Within r2SCAN, the 12 non-hydroxyl O atoms (those within 4 Å of the defect) at interstitial H (charge -1; as a hydroxyl; nearest metals Zn at 2.4 Å, Ga at 2.4 Å, Ga at 2.5 Å, Ga at 2.7 Å and In at 2.9 Å) in amorphous In-Ga-Zn-O (In:Ga:Zn = 3:2:1) (remark: not checked against measurements; a learned potential made the glass; metals trap two of the electrons, and in HSE06 such forms are almost never as stable as charge +1; includes a lasting rearrangement of the glass; without the cell's charged background, about 0.2 eV higher per unit of positive charge) is found to have a mean initial-state O 1s binding-energy shift (relative to the same atoms without the defect) of -0.03 eV.
Within r2SCAN, the 12 O atoms (those within 4 Å of the defect) at an O vacancy (charge 0; the missing O was bonded to 3 In and 1 Ga; nearest metals Ga at 1.6 Å, In at 2.1 Å, In at 2.6 Å, In at 2.6 Å and Ga at 3.6 Å) in amorphous In-Ga oxide (In:Ga = 1:1) (remark: not checked against measurements; a learned potential made the glass) is found to have a mean initial-state O 1s binding-energy shift (relative to the same atoms without the defect) of 0.02 eV.